Calculations on a Zn atom (bonded to 4 O; 3.33 Å from the defect) at interstitial H (charge -1; as H on metal; nearest metals Zn at 1.7 Å, Zn at 1.7 Å, Zn at 2.1 Å, Zn at 2.6 Å and In at 3.1 Å) in amorphous indium zinc oxide with an atomic In:Zn ratio of 1:5 with LAK on r²SCAN geometries (remark: such values missed their lab check; a learned potential made the glass; usually not the lowest form at this charge) yield a ⁶⁷Zn quadrupole coupling constant (C_Q) of -7.8 MHz. With r²SCAN, we obtain for a Zn atom (bonded to 4 O; 4.00 Å from the defect) at interstitial H (charge -1; as a hydroxyl; nearest metals Ga at 2.5 Å, Ga at 2.7 Å, Ga at 3.1 Å, Ga at 3.3 Å and Ga at 3.3 Å) in amorphous gallium zinc oxide with an atomic Ga:Zn ratio of 2:1 (remark: such values missed their lab check; a learned potential made the glass; metals trap two of the electrons; includes a lasting rearrangement of the glass) a ⁶⁷Zn quadrupole coupling constant (C_Q) of -17.7 MHz and an EFG tensor asymmetry of 0.70. With HSE06 on r²SCAN geometries, we obtain for a Zn atom (bonded to 5 O; 2.83 Å from the defect) at interstitial H (charge -1; as a hydroxyl; nearest metals In at 2.6 Å, In at 2.6 Å, Zn at 2.8 Å, In at 2.9 Å and Zn at 3.1 Å) in amorphous In-Ga-Zn-O (In:Ga:Zn = 2:1:2) (remark: such values missed their lab check; a learned potential made the glass; it may ionize in a larger cell; metals trap two of the electrons, and in HSE06 such forms are almost never as stable as charge +1) a ⁶⁷Zn quadrupole coupling constant (C_Q) of 13.8 MHz. Calculations on a Zn atom (bonded to 5 O at 2.01 to 2.27 Å) in amorphous indium zinc oxide with an atomic In:Zn ratio of 5:1 (no defects, quench #3) with r²SCAN with semicore states (remark: such values missed their lab check; a learned potential made the glass) yield a ⁶⁷Zn quadrupole coupling constant (C_Q) of 14.3 MHz. With LAK on r²SCAN geometries, we obtain for a Zn atom (bonded to 4 O at 1.95 to 2.03 Å) in amorphous indium zinc oxide with an atomic In:Zn ratio of 1:2 (no defects, quench #5) (remark: such values missed their lab check; a learned potential made the glass) a ⁶⁷Zn quadrupole coupling constant (C_Q) of 23.0 MHz. With LAK on r²SCAN geometries, we obtain for a Zn atom (bonded to 4 O at 1.91 to 2.17 Å) in amorphous In-Ga-Zn-O (In:Ga:Zn = 1:3:2) (no defects, quench #8) (remark: such values missed their lab check; a learned potential made the glass) a ⁶⁷Zn quadrupole coupling constant (C_Q) of -25.3 MHz. With LAK on r²SCAN geometries, we obtain for a Zn atom (bonded to 4 O; 3.90 Å from the defect) at an O vacancy holding one H (charge +1; as H on metal; the missing O was bonded to 1 Ga and 3 Zn; nearest metals Ga at 1.9 Å, Zn at 2.0 Å, Zn at 2.5 Å, Zn at 2.6 Å and Zn at 3.5 Å) in amorphous gallium zinc oxide with an atomic Ga:Zn ratio of 1:2 (remark: such values missed their lab check; a learned potential made the glass) a ⁶⁷Zn quadrupole coupling constant (C_Q) of 23.4 MHz. With r²SCAN, we obtain for a Zn atom (bonded to 4 O; 2.41 Å from the defect) at interstitial H (charge -1; as a hydroxyl; nearest metals Zn at 2.4 Å, Zn at 2.4 Å, Zn at 2.4 Å, Ga at 2.6 Å and In at 2.7 Å) in amorphous In-Ga-Zn-O (In:Ga:Zn = 5:1:6) (remark: such values missed their lab check; a learned potential made the glass; it may ionize in a larger cell; metals trap two of the electrons, and in HSE06 such forms are almost never as stable as charge +1; includes a lasting rearrangement of the glass) a ⁶⁷Zn quadrupole coupling constant (C_Q) of -16.5 MHz and an EFG tensor asymmetry of 0.46.